Calculated properties

Crystal, Symmetry, System, Functional, Result
Ge6SiC, P3m1, -1.2% biaxial strain in the (0001) plane, r2SCAN, (0001) out-of-plane strain 0.375 %
Pb₂CrWO₆, "Fm-3m, #225", -1.6% uniaxial strain along [110], PBEsol, atomic volume 12.0 A^3/atom